Simulation summary

- monoclinic ordered Cd2Sn0.5Si0.5O4 (P2/m, #10): PBE+D3 (remark: doubtful) hole effective mass (harmonic mean over directions) 4.481 mₑ
- B20 RhSi (P213), Sb substituting for Si, 1 in 16: DFT-PBE a-axis length 4.754 Å, ⟨d⟩ from the doped site to its 7 NNs 2.634 Å, lattice volume change on a per-atom basis 2.360 %
- NiAs-type SnCu(10-10) surface, slab thickness = 14.3 Å: DFT-PBEsol average nearest-neighbor distance 2.561 Å, film thickness (nucleus to nucleus) 12.68 Å, shortest nearest-neighbor distance 2.462 Å
- L10 NiFe(1 1 0) surface, slab thickness = 14.0 Å: WC average DOS within approximately ±0.2 eV of the Fermi level 0.810 states/eV per atom, spin polarisation of the electronic states near the Fermi level -47.10 %, largest atomic spin magnetic moment 2.901 Bohr magnetons
- CaH2O2, two-dimensional structure: HSE06@PBE electron affinity χ 0.99 eV
- marcasite-type FeSe2 (Pnnm), (100) surface, 21.2 Å film: WC (remark: doubtful: it includes the strain energy of another functional's geometry) surface energy per unit area 1.77 J/m²
- rutile HfO2(1 0 0) surface, slab thickness = 7.3 Å: DFT-PBEsol valence band maximum below the vacuum level 7.62 eV
- cubic YIn3N4 (Pm-3m, #221): WC average DOS within approximately ±0.4 eV of the Fermi level 0.235 states/eV per atom
- trigonal Ga2NP(11-20) surface (P3m1, #156), slab thickness = 3.5 Å: vdW-DF-C09 electron affinity χ 3.15 eV
- TaC, (11-20) film, about 11 Å thick: DFT (LDA) average DOS within approximately ±0.2 eV of the Fermi level 0.603 states/eV per atom
- rhombohedral PbSnSSe (R3m, #160), V_S^{0}, 28-atom supercell, elemental reference states: PET-OMat-S (machine-learned potential) E_form 1.91 eV
- hexagonal MoP(11-20) surface, slab thickness = 8.1 Å: PW91 WF 4.60 eV
- BeNi (Pm-3m), (110) surface, 5.5 Å film: WC average DOS within approximately ±0.2 eV of the Fermi level 0.426 states/eV per atom
- trigonal HfSeTe (P-3m1, #164), two-dimensional structure, 4L: PBE+D3(BJ) average nearest-neighbor distance 2.736 Å, z_max − z_min of the atomic positions 22.44 Å, mean interlayer spacing ⟨d⟩ 6.311 Å
- chalcopyrite AgAlSe2: DFT-PBEsol calculated energy gap 1.08 eV; vs experimental value: band gap = 2.55 eV (chalcopyrite)
- CuGaW2O8 (P2), neutral W vacancy (6-fold site), 24-atom cell: DFT-PBEsol mean radial shift ⟨Δr⟩ of the defect's first neighbours (negative if inward) 0.205 Å, maximum host-atom displacement 0.361 Å